DFT results

compound; case; method; remark; log₁₀ of the reaction probability per gas-surface collision at 300 °C, without blocking by the layer
the reaction Ru(EtCp)(dmpd)* → Ru(CH3C(CH)CHC(CH2)CH3)(EtCp)* + H* on Ru(10-15) precovered with 5.9 NH per nm²; 1.69 nm² cell, dmpd: 2,4-dimethylpentadienyl; harmonic transition-state theory on RPBE//rev-vdW-DF2; "the layer rearranges into a higher form than its reference, and a lower one may exist; the search may have missed a lower arrangement of the layer; may be too fast, as any rise to the separated fragments isn't counted"; -11.9
the reaction Rh(MeCp)(chd)* → Rh(MeCp)* + chd* on Rh(211) precovered with 7.9 O per nm²; 1.78 nm² cell, chd: 1,3-cyclohexadiene; harmonic transition-state theory on r2SCAN+rVV10//rev-vdW-DF2; "the same calculation in rev-vdW-DF2 missed its lab check on clean surfaces' barriers; the barrier may be too high, as the path starts above the reactants' lowest state; the surface itself rearranges; the layer rearranges into a higher form than its reference, and a lower one may exist; the slab's lower magnetic state isn't used; may be too fast, as any rise to the separated fragments isn't counted"; 0.0
MoOCl3(ads) → MoCl3(ads) + O(ads) on Mo(110) at a NH precoverage of 10.7 nm⁻²; 1.12 nm² cell; harmonic transition-state theory on rev-vdW-DF2; "this method missed its lab check on clean surfaces' barriers; the layer rearranges into a higher form than its reference, and a lower one may exist; may be too fast, as any rise to the separated fragments isn't counted; further bonds break past the saddle"; 0.0
the reaction H2* → 2 H* on Ir(211) precovered with 9.1 O per nm²; 1.09 nm² cell; harmonic transition-state theory on rev-vdW-DF2; "this method missed its lab check on clean surfaces' barriers; the layer has a lower arrangement that the search missed; the search may have missed a lower arrangement of the layer; the saddle is mainly another motion than the bond's breaking"; -1.1